Computed values

Calculations on a substitutional Ru impurity at the Mn site (RuMn) in Mn3Pt (Pm-3m) (Ru doping level: 4.17%) with r2SCAN (remark: doubtful: the cells may be in different spin or electronic states, so their differences needn't come from the stated change) yield a M_tot per cell of 77.94 μ_B. With r2SCAN+rVV10, we obtain for a neutral vacant S site (VS) in Ba3In2O4S2 (I4/mmm) (calculated in a cell of 33 atoms) a M_tot per cell of 0.000 μ_B and a maximum site-projected spin moment of 0.000 μ_B. Calculations on In substituting for Sr in Sr2AlNbO6 (Fm-3m) (1 in 8) with r2SCAN yield a M_tot per cell of 1 μ_B and a maximum site-projected spin moment of 0.470 μ_B. Calculations on a substitutional Sb impurity at the S site (SbS) (site 1 of 2) in a sheet of ZrS2Br2 (Sb doping level: 25%) with WC yield a M_tot per cell of 1 μ_B and a maximum site-projected spin moment of 0.457 μ_B. Calculations on a substitutional Nb impurity at the vanadium site (Nb_V) in VP2O7 (P2_1) (1/4 substitution) with SOGGA yield a M_tot per cell of 4 μ_B and a maximum site-projected spin moment of 1.333 μ_B. With MVS, we obtain for a substitutional Re impurity at the Ga site (ReGa) in hexagonal InGaO3 (1/6 substitution) (remark: doubtful: the moment doesn't fit the electron count, so bands are partly filled on this k-mesh) a M_tot per cell of 3.538 μ_B and a maximum site-projected spin moment of 2.639 μ_B. Calculations on a neutral vacant Sr site (VSr) in Sr2RuAlO6 (Fm-3m) (calculated in a cell of 40 atoms) with N12 (remark: not the ground state; doubtful: the moment doesn't fit the electron count, so bands are partly filled on this k-mesh) yield a M_tot per cell of 9.275 μ_B and a maximum site-projected spin moment of 1.383 μ_B. Calculations on a neutral vacant As site (VAs) (site 3 of 4) in GaAl5As4Sb2 (P3m1) (calculated in a cell of 48 atoms) with HISS (remark: doubtful) yield a M_tot per cell of 0.500 μ_B and a maximum site-projected spin moment of 0.060 μ_B.